First-principles data

mercury sulfide (HgS) in Pnma, start: r²SCAN | GW (G0W0 from r2SCAN) | theoretical E_gap: 2.56 eV; vs experiment: HgS (phase not stated): band gap = 2.0 eV (pigment vermilion)
Zn3BeAlAsS4 in C2 | hybrid DFT (HSE06) | theoretical E_gap: 2.83 eV